Simulation summary

Q: What does PBEsol+D3(BJ) give for Si₂H₂Cl₄ (space group P2₁/c, no. 14) (remark: doubtful)?
A: The direction-averaged hole mass mh (harmonic mean) is 5.829 m_0.

Task: estimate the r2SCAN+rVV10 result for thortveitite-type Mg2As2O7 (space group C2/m).
Answer: direction-averaged hole mass mh (harmonic mean) 1.354 m_0 and median optical transition energy 11.22 eV

Q: What does WC give for KCdBiBr6 (space group P312)?
A: The direction-averaged hole mass mh (harmonic mean) is 2.518 m_0, the shear modulus (VRH average) is 4.51 GPa and the C44 is 4.51 GPa.

Q: What does r2SCAN+D3(BJ) give for SbGa₃Se₆ (space group P2₁/m, no. 11)?
A: The direction-averaged hole mass mh (harmonic mean) is 0.650 m_0.

Task: estimate the LAK result for KNaCdSnS₄ (space group I4̄, no. 82) (+1.5% shear strain between [100] and [001]).
Answer: direction-averaged hole mass mh (harmonic mean) 0.999 m_0

In the lab, unstrained PbS (halite, Fm-3m) shows a hole mass of 0.1 m_e (density-of-states).
Q: What does GLLB-SC give for PbS (lead sulfide) (space group P6₃mc, no. 186) (+2% biaxial strain in the (0001) plane)?
A: The direction-averaged hole mass mh (harmonic mean) is 0.622 m_0.

Task: estimate the r2SCAN meta-GGA result for Li2GeSe3 (space group Cc).
Answer: direction-averaged hole mass mh (harmonic mean) 0.621 m_0

Task: estimate the DFT (PBEsol) result for Al₇NP₆ (space group R3m, no. 160).
Answer: direction-averaged hole mass mh (harmonic mean) 0.390 m_0

Task: estimate the WC result for ZrOs₂Sn (space group Fm3̄m, no. 225).
Answer: direction-averaged hole mass mh (harmonic mean) 0.130 m_0

Q: What does AM05 give for defect chalcopyrite HgGa2Se4 (space group I-4)?
A: The direction-averaged hole mass mh (harmonic mean) is 0.245 m_0.

Q: What does r2SCAN meta-GGA give for KCd₂F₅ (space group Immm, no. 71) (remark: doubtful)?
A: The direction-averaged hole mass mh (harmonic mean) is 6.881 m_0.

Task: estimate the HSE06 hybrid DFT result for K₂Li₂HfS₄ (space group C2/m, no. 12) (+2.25% shear strain between [010] and [001]) (remark: doubtful).
Answer: direction-averaged hole mass mh (harmonic mean) 0.721 m_0

Q: What does mBJ+SOC give for SnAt₂ (space group P6₃mc, no. 186)?
A: The direction-averaged hole mass mh (harmonic mean) is 0.294 m_0.

Q: What does DFT (PBEsol) give for Ga₅Al₃As₈ (space group R3m, no. 160) (+1% uniaxial strain along [11-20])?
A: The direction-averaged hole mass mh (harmonic mean) is 0.128 m_0, the strain energy is 0.723 meV atom⁻¹ and the uniaxial stress (tension positive) is 1.072 GPa.

Q: What does MVS give for La₂Si₂O₇ (lanthanum disilicate) (space group C2/m, no. 12) (remark: doubtful)?
A: The direction-averaged hole mass mh (harmonic mean) is 1.315 m_0.

Q: What does r2SCAN+D4 give for C4H3BrN2 (space group P21/c) (at 1 GPa)?
A: The direction-averaged hole mass mh (harmonic mean) is 1.639 m_0.